formula  case  functional  remark  result
m-HfO<sub>2</sub>  P atom occupying an O lattice site (P<sub>O</sub>), 3-fold Hf-coordinated O site, mean distance 2.08 Å, total magnetic moment 0 μB for q = +1 and 1 μB for q = 0  HISS  it has rearranged away from the named sites; a lower electronic state was found; one charge is never the lowest (negative U); the carrier changes its orbital on the way; such barriers missed their lab check, and real ones can be far lower  Marcus barrier for electron capture in charge state +1 0.00 eV
gaseous NiHCp  -  PBE0-D3(BJ)//ωB97X-D3(BJ)  the singlet is spin-contaminated, so the true gap may be twice this  relative energy of the singlet (triplet taken as zero) 36.5 kJ/mol
bare (110)-oriented molybdenum surface  Cl atom (bonded to 3 Mo of the surface; one of 4 alike) of reacted SnCl4 (split into Sn (on Mo) and 4 × Cl (on Mo)), surface coverage 0.89 nm⁻²  PBEsol ΔSCF on r2SCAN+rVV10 geometries  not checked against measurements; other products may be lower  ΔBE(Cl 2p3/2) vs. Cl bonded to Sn in SnCl<sub>4</sub>(g) (adsorbate-free surface work function Φ added) -2.09 eV
Si replacing Mo at the (114)[1-10] STGB in C11b MoSi<sub>2</sub>  one antisite atom per 0.81 nm²  PBEsol  not checked against measurements  E<sub>seg</sub>,min (from a substitutional site in bulk MoSi<sub>2</sub>, negative if bound) -2.50 eV